formula & symmetry & method & result & expt. \\
\hline
GeTeS & P2$_1$/c & r2SCAN+D4 & mass density 4.40 g/cm3; formation energy ΔE$_{cp}$ relative to the most competing phases 6 meV/atom & GeTeS (β): density = 4.7 g/cm³ (after shock compression) \\
MgSiSbP & I2$_1$2$_1$2$_1$ & DFT (r2SCAN) & mass density 3.40 g/cm3; formation energy ΔE$_{cp}$ relative to the most competing phases 121 meV/atom; atomization energy per atom 3.35 eV atom⁻¹ & - \\
MgFeGe$_2$O$_6$ & C2/c & r2SCAN+U & mass density 4.79 g/cm3; formation energy ΔE$_{cp}$ relative to the most competing phases 9 meV/atom & - \\
MgMn2Ga2O8 & Imm2 & r2SCAN+U & mass density 4.76 g/cm3; formation energy ΔE$_{cp}$ relative to the most competing phases 64 meV/atom & - \\
Mn-Cu-Ga compound MnCuGa & P6$_3$/mmc & DFT (r2SCAN) & mass density 7.57 g/cm3; formation energy ΔE$_{cp}$ relative to the most competing phases -2 meV/atom; atomization energy per atom 3.51 eV atom⁻¹; D(E$_F$) 0.28 per eV per atom & - \\
Ti-Fe compound TiFe$_7$ & Im$\bar{3}$m & DFT (r2SCAN) & mass density 7.58 g/cm3; formation energy ΔE$_{cp}$ relative to the most competing phases 25 meV/atom; atomization energy per atom 4.72 eV atom⁻¹; D(E$_F$) 0.75 per eV per atom & - \\
Cd$_2$Sn$_2$Sb$_3$P & C2 & DFT (r2SCAN) & mass density 5.51 g/cm3; formation energy ΔE$_{cp}$ relative to the most competing phases 19 meV/atom; atomization energy per atom 2.55 eV atom⁻¹; D(E$_F$) 0.00 per eV per atom & - \\
sodium copper oxide NaCu$_3$O$_2$ & Ibam & r2SCAN+U & mass density 5.33 g/cm3; formation energy ΔE$_{cp}$ relative to the most competing phases 29 meV/atom & - \\
Li-Tl-Sn compound Li$_6$TlSn$_3$ & P2$_1$/m & DFT (r2SCAN) & mass density 5.06 g/cm3; formation energy ΔE$_{cp}$ relative to the most competing phases 26 meV/atom; atomization energy per atom 2.47 eV atom⁻¹; D(E$_F$) 0.23 per eV per atom & - \\
beta-distrontium silicate & P2$_1$/c & DFT (r2SCAN) & mass density 4.54 g/cm3; formation energy ΔE$_{cp}$ relative to the most competing phases -59 meV/atom; atomization energy per atom 6.08 eV atom⁻¹ & Sr2SiO4 (orthorhombic, Pnma): density = 4.506 g/cm³ \\
iridium silicide Ir$_2$Si$_3$ & P6$_3$/mmc & DFT (r2SCAN) & mass density 10.24 g/cm3; formation energy ΔE$_{cp}$ relative to the most competing phases 111 meV/atom; atomization energy per atom 6.22 eV atom⁻¹; D(E$_F$) 0.29 per eV per atom & - \\
barium yttrium cobalt oxide BaY$_2$CoO$_5$ & Pnma & r2SCAN+U & mass density 6.06 g/cm3; formation energy ΔE$_{cp}$ relative to the most competing phases -2 meV/atom & - \\